Computed values

According to PET-OMat-S (machine-learned potential), intermetallic Ta2VNi6Zn3 in #65 has a shear modulus (Hill average) of 69.04 GPa, a Young's modulus (Hill average) of 182.3 GPa, a highest zone-centre vibration of the computed cell of 254.6 cm⁻¹, an energy of mixing from VNi2Zn and TaNi2Zn in the P4/mmm structure of -6.172 meV/atom, a Poisson's ratio (Hill average) of 0.320 and a longitudinal speed of sound in a polycrystal of 5.010 km/s.

At the HSE06 level, ScAsO3 in #160 shows a shear modulus (Hill average) of 33.16 GPa, a Young's modulus (Hill average) of 88.90 GPa, an elastic constant C11 of 188.5 GPa, an elastic constant C12 of 106.8 GPa, an elastic constant C13 of 54.78 GPa and an elastic constant C33 of 98.77 GPa.